With r2SCAN on HSE06 geometries, we obtain for a B vacancy in hexagonal BN (at the measured lattice, charge 0, spin 1/2, about C2v symmetry, nucleus: N with 3 B at 1.45 to 1.46 Å, 4.42 Å from the atom with the most spin, mean of 2 alike) (remark: may be spin-contaminated) a quadrupolar coupling constant CQ for nitrogen-14 of 0.50 MHz and a Voronoi spin population of the atom of -0.042 electrons.
With r2SCAN, we obtain for diffusion of the pair of substitutional B and a vacancy on Si sites along the (114)[1-10] symmetric tilt grain boundary in C11b MoSi2 (remark: not checked against measurements) a migration energy barrier in the [1-10] direction of 1.49 eV, a migration energy barrier in the [22-1] direction of 2.59 eV, a lowest activation energy for migration along the boundary minus that in the bulk of 0.88 eV and a migration barrier in the easiest direction minus the bulk's, plus the segregation energy of -2.56 eV.
With rev-vdW-DF2, we obtain for an ordered monolayer of the amine C18H39N (R-NH2 → RNH2*, R = octadecyl) on adsorbate-free rutile-type GeO2(110) (surface density 3.74 molecules per nm², 2 in each cell) (remark: this kind of calculation missed its lab check; sensitive to the slab's thickness; such changes were mostly too negative) a change in work function after coating, taken as the vacuum-level step with band bending neglected of -3.24 eV.
Calculations on the reaction Si-Si + CH3OH → Si-OCH3 + H-Si of one molecule with one Si-Si bond in amorphous H12Si108 (a-Si:H, 10 at.% H) (lowest of all such bonds tested) with r2SCAN+rVV10 (remark: barely checked against measurements; a learned potential made the glass; some cells of the glass have a lower form; probably about 0.2 eV too low, to judge by coupled cluster on molecules) yield a transition-state energy relative to the gas-phase molecule and pristine glass of 0.52 eV.